DFT results

DFT-PBEsol gives a thin film exposing the (001) face of Mn3Co2 (about 9 Å thick ({11-21} on the underlying hexagonal axes)) (remark: doubtful) a lattice constant a of 4.250 Å, a lattice constant b of 8.135 Å, a mean distance to the nearest neighbour of 2.308 Å and a height between the outermost atoms of 8.008 Å.
MACE-MPA-0 (machine-learned potential) predicts that orthorhombic TaNbMnB4(010) [Imm2, orthorhombic] (4.8 Å film) has a surface energy of 2.97 J/m2.
r²SCAN+SOC gives Hf_Ti (3-fold site) in hexagonal Ti3C2Si [P63/mmc, hexagonal] (1 in 24) a density of states within about 0.4 eV of the Fermi level of 0.299 states/eV per atom.
AM05 predicts that hexagonal Ti3Ru2Sn3(10-10) [P-62m, hexagonal] (12.6 Å film) has a work function of 3.75 eV.
r²SCAN+D3(BJ) gives Va_C^0 (site 3 of 4) in monoclinic ordered Sn0.125Si0.875C [C2, monoclinic] (48-atom cell) (remark: doubtful: the run may have ended in a false, metastable or unconverged electronic or spin state) a net spin moment of the cell of 2 μB and a largest spin moment on one atom of 0.149 μB.
DFT-HSE06 predicts that Y_V in B2 VRu [Pm-3m, cubic] (1 in 16) has a substitution energy of 0.54 eV.
DFT (LDA) predicts that triclinic SnPtTe2S2 [P-1, triclinic] has a volume of 23.3 Å³/atom.
r²SCAN-L gives Va_Nb^0 in cubic NbCo4Ni [F-43m, cubic] (24-atom cell) a density of states within about 0.4 eV of the Fermi level of 1.251 states/eV per atom, a spin polarisation near the Fermi level of -63.08 %, a net spin moment of the cell of 24.65 μB and a largest spin moment on one atom of 1.597 μB.
DFT-HSE06 predicts that Va_In^0 (site 3 of 4) in monoclinic In4Ga3AlAs8 [Pm, monoclinic] (32-atom cell) (remark: doubtful: the moment doesn't fit the electron count, so bands are partly filled on this k-mesh) has a theoretical gap between filled and empty levels of 0.000 eV, a net spin moment of the cell of 2 μB and a largest spin moment on one atom of 0.388 μB.
HISS gives Li substituting for Zn in YCuZn [P31m] (1 in 9) a density of states within about 0.4 eV of the Fermi level of 0.559 states/eV per atom.
DFT-PBEsol gives Ag_Fe (site 3 of 4) in tetragonal Fe9CoPt2 [P4/mmm, tetragonal] (1 in 18) a density of states within about 0.4 eV of the Fermi level of 0.809 states/eV per atom, a spin polarisation near the Fermi level of -37.37 %, a net spin moment of the cell of 50.29 μB and a largest spin moment on one atom of 2.908 μB.
DFT-PBEsol gives Sb_Co^0 in filled skutterudite Co4SnSb12 (34-atom cell) a density of states within about 0.4 eV of the Fermi level of 0.445 states/eV per atom.